Computed values

compound & space group & system & method & remark & hole mass (harmonic mean over directions) [m_e] \\
\hline
MgInAlO4 & R3m & +1% uniaxial strain along [1-100] & DFT-PBE & doubtful & 2.680 \\